Simulation summary

RuSnY2 (P4/mmm) was studied in r2SCAN meta-GGA, where its electrons per atom (filled shells, Sn 5p) equals 2.8 and its band centre from the Fermi level (filled shells, Sn 5p) equals -2.39 eV.
AuMg5 (Cmcm) was studied in r2SCAN meta-GGA, where its interband ε2 (3 eV) equals 4.1 and its interband ε2 (5 eV) equals 1.2.
Within r2SCAN meta-GGA, CaIrSn2 (Cmcm) is found to have a unscreened plasma energy of free electrons of 4.04 eV, a least unscreened plasma energy over polarisations of 3.30 eV, a lowest plasmon of 15.49 eV, a sunlight absorbed by an opaque piece of 48 %, a daylight through a 10 nm film of 29 % and a width of hyperbolic range of 0.00 eV.
Within r2SCAN meta-GGA, FPSr (Cmcm) is found to have a colour CIELAB (L*) of 65, a colour CIELAB (a*) of -10, a colour CIELAB (b*) of 40 and a colour CIELAB (C*) of 41.
Within r²SCAN+rVV10, BaS3Si (C2/c) is found to have an electron density of states mass of 2.1 m_e, an effective density of conduction states at 300 K of 7.7e+19 per cm³, a distance to the next conduction band of 0.28 eV, a hole mass of 1.7 m_e, a hole density of states mass of 2.6 m_e and an effective density of valence states at 300 K of 1.1e+20 per cm³.
C10H10O2 (P-1) was studied in r²SCAN+rVV10, where its mean Bader charge (C) equals 0.13 e, its mean Bader charge (H) equals 0.12 e and its mean Bader charge (O) equals -1.23 e.
Nb3CoB7 (Cmcm) was studied in r2SCAN meta-GGA, where its unscreened plasma energy of free electrons equals 3.49 eV, its lowest plasmon equals 23.42 eV, its plasmonic quality −ε1/ε2 at 633 nm equals 0.20, its sunlight absorbed by an opaque piece equals 38 %, its daylight through a 10 nm film equals 20 % and its width of hyperbolic range equals 0.00 eV.
Within r²SCAN+U, FeGaO4Zn (Imma) is found to have an elastic constant (C11) of 317 GPa, an elastic constant (C12) of 101 GPa, an elastic constant (C13) of 155 GPa, an elastic constant (C22) of 313 GPa, an elastic constant (C23) of 154 GPa and an elastic constant (C33) of 263 GPa.
As4Hf2Pd4Ti (Pm) was studied in r2SCAN meta-GGA, where its elastic constant (C46) equals -0.9 GPa.
Mg3Rh4Sn (R-3m) was studied in r2SCAN meta-GGA, where its mean Bader charge (Mg) equals 1.59 e, its mean Bader charge (Rh) equals -1.34 e and its mean Bader charge (Sn) equals 0.58 e.
Ti4Mo3 (C2/m) was studied in r2SCAN meta-GGA, where its hydrostatic bulk modulus equals 166 GPa.
Within HSE06 hybrid DFT, TlAcFe2O6 (Imm2) is found to have a sizes of the largest moments within atomic spheres (Fe) of 3.94 μB.
Within r²SCAN+rVV10, C12H21NO3S (P21) is found to have a mean Bader basin volume (C) of 8.3 Å³, a mean Bader basin volume (H) of 6.4 Å³, a mean Bader basin volume (O) of 17.7 Å³, a mean Bader basin volume (N) of 13.6 Å³ and a mean Bader basin volume (S) of 15.5 Å³.
Within r2SCAN meta-GGA, CrLa3O6S3W (P63/m) is found to have a gap slope with pressure of -2.5 meV/GPa, a theoretical gap slope with log volume of 0.27 eV, a theoretical least direct gap slope with log volume of 0.10 eV, a log moment slope with log volume of 0.40 and a hydrostatic bulk modulus of 109 GPa.
Within r2SCAN meta-GGA, AlScZn2 (Amm2) is found to have a mean Bader charge (Sc) of 1.40 e, a mean Bader charge (Zn) of -0.67 e and a mean Bader charge (Al) of -0.06 e.
Within r2SCAN meta-GGA, Pd3W (Pmmn) is found to have a plasma frequency of 4.36 eV, a rms Fermi velocity of 4.13 ×10⁵ m/s, a resistivity times mean free path of 11.6 ×10⁻¹⁶ Ω m², a lowest plasma frequency of 2.73 eV, a highest plasma frequency of 6.34 eV and a resistivity times mean free path along best axis of 5.36 ×10⁻¹⁶ Ω m².
F8Sc2Zn (C2/m) was studied in r2SCAN meta-GGA, where its formation energy equals -3.77 eV per atom.
The 197Au Mössbauer spectrum of Cu4AgAu (F-43m) was studied in r2SCAN meta-GGA, where its quadrupole splitting (Au) equals 0.00 mm/s.
MnGa2MoO6 (C2/c) was studied in r²SCAN+U, where its quadrupole coupling size (Ga) equals 17.4 MHz, its highest NQR line (Ga) equals 9.17 MHz, its field gradient Vzz (Mo) equals 15.0 ×10²¹ V/m², its field gradient's asymmetry (Mo) equals 0.31, its quadrupole coupling size (Mo) equals 7.97 MHz and its highest NQR line (Mo) equals 2.35 MHz.
Within r2SCAN meta-GGA, L21 AlHfRu2 is found to have a states at the Fermi level per eV per atom of its element (Ru 4d) of 1.03, a states at the Fermi level per eV per atom of its element (Hf 5d) of 0.56 and a states at the Fermi level per eV per atom of its element (Al 3p) of 0.42.
Within r²SCAN shifted to the HSE06 gap with spin–orbit coupling, CsKO7U2 (P4/mmm) is found to have a refractive index at long wavelengths of 1.99, an electronic permittivity of 3.94, a refractive index at 589 nm of 2.05, a birefringence at long wavelengths of 0.008, a birefringence at 589 nm of 0.027 and a Abbe number of 21.
AlIn2Pt3Zr3 (Amm2) was studied in r2SCAN meta-GGA, where its electrons per atom (filled shells, In 5p) equals 2.4, its band centre from the Fermi level (filled shells, In 5p) equals -3.18 eV, its electrons per atom (filled shells, Al 3p) equals 2.3 and its band centre from the Fermi level (filled shells, Al 3p) equals -3.57 eV.
Rb2Cr2NpS6 (C2/m) was studied in HSE06 hybrid DFT, where its theoretical least direct gap equals 2.52 eV.
Within r2SCAN meta-GGA, chalcomenite (CuSeO3·2H2O) is found to have an electron density of states mass of 10 m_e, an effective density of conduction states at 300 K of 8.3e+20 per cm³, a distance to the next conduction band of its spin of 0.04 eV, a hole mass of 13 m_e, a hole density of states mass of 13 m_e and an effective density of valence states at 300 K of 1.1e+21 per cm³.
GaGe3La2Ni4 (P-4m2) was studied in r2SCAN meta-GGA, where its electrons per atom (filled shells, Ge 4p) equals 3.0 and its band centre from the Fermi level (filled shells, Ge 4p) equals -3.09 eV.
CrRh6Al (P4/mmm) was studied in r2SCAN meta-GGA, where its electrons per atom (filled shells, Cr 3d) equals 4.9, its band centre from the Fermi level (filled shells, Cr 3d) equals -2.39 eV, its electrons per atom (filled shells, Rh 4d) equals 8.2, its band centre from the Fermi level (filled shells, Rh 4d) equals -2.95 eV, its electrons per atom (filled shells, Al 3p) equals 2.1 and its band centre from the Fermi level (filled shells, Al 3p) equals -4.03 eV.
Li2Cu2ThSe4 (C2/m) was studied in HSE06 hybrid DFT, where its theoretical least direct gap equals 1.54 eV, its theoretical band gap with spin-orbit coupling equals 1.53 eV and its theoretical least direct gap with spin-orbit coupling equals 1.53 eV.
Within r²SCAN+rVV10, PbSr4Te5 (I4/mmm) is found to have a bulk modulus of 38 GPa.
Within r²SCAN+rVV10, Br6InSb (C2) is found to have a nearest neighbours (In–Br) of 2.69 Å and a nearest neighbours (Sb–Br) of 2.81 Å.
Rb2PdF6 (Fm-3m) was studied in GW (G0W0@r²SCAN), where its theoretical band gap equals 6.64 eV.
Within r2SCAN meta-GGA, Ru3W (Pmm2) is found to have an interband ε2 (3 eV) of 31 and an interband ε2 (5 eV) of 14.
Within r2SCAN meta-GGA, La2PtCuAu (P21/m) is found to have an absorption of a small sphere in water (400 to 700 nm) of 20 μm²/μm³ and an absorption of a small sphere in water (700 to 1350 nm) of 6.3 μm²/μm³.